First-principles data

ScB3O6 (space group C2); HSE06; computed energy band gap: 6.21 eV